Simulation summary

GGA-PBEsol predicts that Ga solute at the Σ5(310)[001] STGB in fcc Cu (one solute per 0.81 nm² of boundary area) (remark: only its sign in r2SCAN was checked against measurements) has a change in Griffith work of interfacial separation per solute atom (Rice-Wang, negative if embrittling), solute at the energetically preferred site on either fracture surface of -0.28 eV. RPBE predicts that As in place of Si at the CoSi(001) (B20) / TiN(111) (Ti-terminated) coincidence interface (1 solute per 1.15 nm², 6:15 surface unit cell match, twist angle 0°, TiN strain 1.5% and -2.4%) (remark: the same calculation in r2SCAN missed its lab check; an idealized interface, with no sites tried inside the TiN; the interface was relaxed in a higher electronic state; the conductor would break within itself first) has a free-surface minus interface segregation energy per solute atom (Rice-Wang, negative = embrittling), with the solute on the TiN fracture surface of -0.56 eV. GGA-PBEsol predicts that B substituting for Si at the coincidence interface of tetragonal MoSi2(110) with β-Si3N4(0001) (one solute atom per 0.53 nm², matched at 3:1 surface cells, rotated by 29.9°, Si3N4 strained by 3.1% and 2.8%) (remark: the same calculation in r2SCAN missed its lab check; an idealized interface, with no sites tried inside the Si3N4; the fracture surfaces are metastable; includes a transfer of charge that parted faces wouldn't have) has a free-surface minus interface segregation energy per solute atom (Rice-Wang, negative = embrittling), with the solute on the Si₃N₄ fracture surface of 1.55 eV. GGA-PBEsol predicts that Ta at the Σ7 (321)[1̄11] symmetric tilt grain boundary in bcc Mo (one solute per 0.93 nm² of boundary area) (remark: only its sign in r2SCAN was checked against measurements) has an effect of solute on work of separation, per solute atom, Rice-Wang (positive = cohesion-enhancing, negative = embrittling), without solute rearrangement to other surface sites of 0.21 eV. r²SCAN gives hydrogen at the coincidence-lattice interface between the (111) face of Cu and the (0001) face of Ru (0.72 nm² of interface per solute atom, supercell with 13:12 surface cells, rotation angle 16.1°, in-plane strains in Ru of -2.7% and -2.7%) (remark: this method missed its lab check; an idealized interface, with no sites tried inside the Ru; the conductor would break within itself first) a Rice-Wang ΔW_sep per solute, solute retained on the cleaved Ru surface (< 0 embrittling) of -0.69 eV and a change in the Griffith work of interfacial separation due to the solute (solute on the Ru fracture surface) of -0.15 J m-2. r²SCAN gives Al substituting for Si at the coincidence interface of C54 TiSi2(001) with Ru(0001) (one impurity atom per 0.79 nm², supercell of 1:3 surface unit cells, 29.9° in-plane rotation, 2% and 1.4% strain applied to ruthenium, indexed with a < b < c) (remark: this method missed its lab check; an idealized interface, with no sites tried inside the Ru; the conductor would break within itself first) a Rice-Wang ΔW_sep per solute, solute retained on the cleaved Ru surface (< 0 embrittling) of -0.21 eV and a change in the Griffith work of interfacial separation due to the solute (solute on the Ru fracture surface) of -0.04 J m-2. GGA-PBEsol predicts that Cl solute at the (101̄3)[12̄10] symmetrical tilt grain boundary in hcp Ru (one solute per 0.67 nm² of boundary area) (remark: only its sign in r2SCAN was checked against measurements) has a change in Griffith work of interfacial separation per solute atom (Rice-Wang, negative if embrittling), solute at the energetically preferred site on either fracture surface of -4.93 eV. RPBE predicts that interfacial Cu at coincident Ru(0001)/TaN(0001) (WC type, Ta-terminated) (1 solute per 1.01 nm², 16:13 surface unit cell match, twist angle 13.9°, TaN strain 2.2% and 2.2%) (remark: the same calculation in r2SCAN missed its lab check; an idealized interface, with no sites tried inside the TaN; the conductor would break within itself first) has a free-surface minus interface segregation energy per solute atom (Rice-Wang, negative = embrittling), with the solute on the TaN fracture surface of -0.67 eV. GGA-PBEsol predicts that F at the Ir(111)/TiN(111) coincidence interface with N-terminated TiN (1 solute per 1.02 nm², 16:13 surface unit cell match, twist angle 13.9°, TiN strain 0.8% and 0.8%) (remark: the same calculation in r2SCAN missed its lab check; an idealized interface, with no sites tried inside the TiN) has a Rice-Wang ΔW_sep per solute, solute retained on the cleaved Ir surface (< 0 embrittling) of -1.26 eV. GGA-PBEsol gives Co-for-Si substitution at the (110) twin interface in MnP-type NiSi (one solute per 0.68 nm² of boundary area) (remark: not checked against measurements; the fracture surfaces are metastable) a change in Griffith work of interfacial separation per solute atom (Rice-Wang, negative if embrittling), solute at the energetically preferred site on either fracture surface of 0.01 eV. RPBE gives phosphorus atom in place of scandium at the Σ5 [001](310) symmetric tilt grain boundary in L12 Al₃Sc (one solute per 1.06 nm² of boundary area) (remark: not checked against measurements) an effect of solute on work of separation, per solute atom, Rice-Wang (positive = cohesion-enhancing, negative = embrittling), without solute rearrangement to other surface sites of -0.31 eV. r²SCAN gives P at the Σ5 (001) twist grain boundary in fcc Ir (one solute atom per 0.74 nm²) (remark: only its sign was checked against measurements) a change in Griffith work of interfacial separation per solute atom (Rice-Wang, negative if embrittling), solute at the energetically preferred site on either fracture surface of -2.79 eV and a change in ideal work of separation per area, solute in its most stable free-surface site on either side of -0.60 J m-2. r²SCAN predicts that interstitial N at the coincidence interface of Pnma NiSi(010) with Ta-terminated WC-type TaN(0001) (1 solute per 1.42 nm², 5:19 surface unit cell match, twist angle 7.4°, TaN strain 3.5% and -3%) (remark: this method missed its lab check; an idealized interface, with no sites tried inside the TaN; the host has moments that may be an artifact; the conductor would break within itself first) has a free-surface minus interface segregation energy per solute atom (Rice-Wang, negative = embrittling), with the solute on the TaN fracture surface of -1.95 eV and a solute-induced change in the work of separation per unit area, with the solute left on the TaN fracture surface of -0.22 J m-2. GGA-PBEsol predicts that bismuth at the Σ9 (221)[11̄0] symmetric tilt grain boundary in fcc aluminum (one solute per 0.96 nm² of boundary area) (remark: only its sign in r2SCAN was checked against measurements) has an effect of solute on work of separation, per solute atom, Rice-Wang (positive = cohesion-enhancing, negative = embrittling), without solute rearrangement to other surface sites of -0.95 eV. RPBE predicts that Sb on the Si site at the (011) twin boundary in C54 TiSi₂ (area per solute 1.13 nm², axis convention a < b < c) (remark: not checked against measurements) has a change in Griffith work of interfacial separation per solute atom (Rice-Wang, negative if embrittling), solute at the energetically preferred site on either fracture surface of -1.76 eV. RPBE gives P on the W site at the (112)[11̄0] symmetric tilt grain boundary in C11b WSi₂ (one solute per 0.82 nm² of boundary area) (remark: not checked against measurements) a change in Griffith work of interfacial separation per solute atom (Rice-Wang, negative if embrittling), solute at the energetically preferred site on either fracture surface of -1.92 eV. RPBE gives Ni-site Mo at the [11̄0] symmetric tilt Σ3 (112) grain boundary in CsCl-type NiAl (one solute per 0.80 nm² of boundary area) (remark: not checked against measurements) an effect of solute on work of separation, per solute atom, Rice-Wang (positive = cohesion-enhancing, negative = embrittling), without solute rearrangement to other surface sites of 0.65 eV. GGA-PBEsol gives S at the Rh(111)/β-Si₃N₄(0001) coincidence interface (1 solute per 1.56 nm², 25:3 surface unit cell match, twist angle 30°, Si₃N₄ strain 2% and 2%) (remark: the same calculation in r2SCAN missed its lab check; an idealized interface, with no sites tried inside the Si3N4) a Rice-Wang ΔW_sep per solute, solute retained on the cleaved Rh surface (< 0 embrittling) of -1.34 eV. GGA-PBEsol predicts that interstitial F at the metastable form of the coincidence interface of Al3Sc(111) with N-terminated wurtzite AlN(000-1) (one solute atom per 1.16 nm², matched at 4:13 surface cells, rotated by 13.9°, AlN strained by 3.2% and 3.2%) (remark: the same calculation in r2SCAN missed its lab check; an idealized interface, with no sites tried inside the AlN; the clean interface may be only metastable; the conductor would break within itself first; the fracture surfaces are metastable; includes a transfer of charge that parted faces wouldn't have) has a free-surface minus interface segregation energy per solute atom (Rice-Wang, negative = embrittling), with the solute on the AlN fracture surface of 2.08 eV. GGA-PBEsol predicts that interstitial F at the coincidence interface of C54 TiSi2(001) with Si-terminated 3C-SiC(111) (a single solute atom per 0.59 nm², 3:7 in-plane cell ratio, misoriented by 10.7°, SiC strained 1.6%/1%, shortest axis taken as a and longest as c) (remark: the same calculation in r2SCAN missed its lab check; an idealized interface, with no sites tried inside the SiC; includes a transfer of charge that parted faces wouldn't have) has a free-surface minus interface segregation energy per solute atom (Rice-Wang, negative = embrittling), with the solute on the SiC fracture surface of -3.72 eV. GGA-PBEsol gives O at the Σ3 (111)[1-10] symmetric tilt grain boundary in bcc W (one solute atom per 0.70 nm²) (remark: only its sign in r2SCAN was checked against measurements) a change in Griffith work of interfacial separation per solute atom (Rice-Wang, negative if embrittling), solute at the energetically preferred site on either fracture surface of -1.05 eV. r²SCAN gives P at the Mo(110)/TiN(111) coincidence interface with N-terminated TiN (1 solute per 0.98 nm², 14:13 surface unit cell match, twist angle 0.8°, TiN strain 0.2% and -2.7%) (remark: this method missed its lab check; an idealized interface, with no sites tried inside the TiN; the fracture surfaces are metastable) a Rice-Wang ΔW_sep per solute, solute retained on the cleaved Mo surface (< 0 embrittling) of -1.97 eV and a change in the Griffith work of interfacial separation due to the solute (solute on the Mo fracture surface) of -0.32 J m-2. RPBE gives Ru-for-Al substitution at the (101)[010] symmetric tilt grain boundary in the θ phase CuAl₂ (one solute per 0.92 nm² of boundary area) (remark: not checked against measurements; a lower structure of the clean boundary exists) an effect of solute on work of separation, per solute atom, Rice-Wang (positive = cohesion-enhancing, negative = embrittling), without solute rearrangement to other surface sites of 0.53 eV. GGA-PBEsol gives Cl substituting for Al at the metastable form of the coincidence interface of Al-terminated θ-CuAl2(001) with Ta-terminated WC-type TaN(0001) (1 solute per 1.08 nm², 3:15 surface unit cell match, twist angle 15°, TaN strain 0.1% and -3.7%) (remark: the same calculation in r2SCAN missed its lab check; an idealized interface, with no sites tried inside the TaN; the clean interface may be only metastable; the fracture surfaces are metastable; the conductor would break within itself first) a free-surface minus interface segregation energy per solute atom (Rice-Wang, negative = embrittling), with the solute on the TaN fracture surface of -4.13 eV.